Calculated properties

InGaZnO4 with an amorphous structure, Ga atom (with a share of the trapped electrons; neighbours O at 1.90, 1.93 and 1.94 Å; nearest metal Zn at 2.49 Å; 3.8 Å from the defect) at an O vacancy (charge 0; the missing O was bonded to 2 Ga and 1 Zn; nearest metals Ga at 2.3 Å, Zn at 2.7 Å, Ga at 3.1 Å, Ga at 3.2 Å and Zn at 3.5 Å) | r2SCAN (remark: not checked against measurements; a learned potential made the glass; includes a lasting rearrangement of the glass; with the core hole its sign may differ) | initial-state gallium 1s core-electron binding energy minus its mean value in the film without defects -0.23 eV | defect-induced initial-state shift in the Ga 1s binding energy of the same atom -0.17 eV